GW (G0W0@PBE) predicts that ordered Sn₀.₅Ge₀.₅O₂ (Pmma, no. 51) (2/2 SL) has a calculated band gap of 3.05 eV. HSE06 gives Ge₂SnPbC₂ (Imm2, no. 44) (1/1 SL) a calculated band gap of 0.00 eV. HSEsol gives CsRbCd₂Sb₂ (P4mm, no. 99) a calculated band gap of 0.00 eV. When Ti (hexagonal) is measured, the band gap is 0 eV (a metal, no gap). vdW-DF-cx predicts that omega-titanium has a calculated band gap of 0.00 eV. PBEsol predicts that RhAuCd₂In₂ (P4/mmm, no. 123) (4/4 SL) has a calculated band gap of 0.00 eV. HSE06 gives ordered Si₀.₅Ge₀.₅O₂ (P222₁, no. 17) (2/2 SL) a calculated band gap of 6.56 eV. r2SCAN+rVV10+SOC gives NbMoW6 (Pmmm) (1 + 1 superlattice) a calculated band gap of 0.00 eV. optB88-vdW predicts that Sr₂Au₃Al₄As (P-4m2, no. 115) has a calculated band gap of 0.00 eV. r2SCAN+rVV10 gives Sn2ZnCdTe4 (P3m1) (2 + 2 superlattice) (remark: doubtful: the gap is so narrow that the bands may be crossed or inverted) a calculated band gap of 0.05 eV. LAK gives Cu₂As₂SeS (Pmc2₁, no. 26) (1/1 SL) a calculated band gap of 0.00 eV. DD-PBE0 gives CaTlSeBr (R3m, no. 160) a calculated band gap of 3.29 eV. TPSSh gives ordered La₂Se₁.₅S₁.₅ (Pm, no. 6) (1/1 SL) a calculated band gap of 1.33 eV.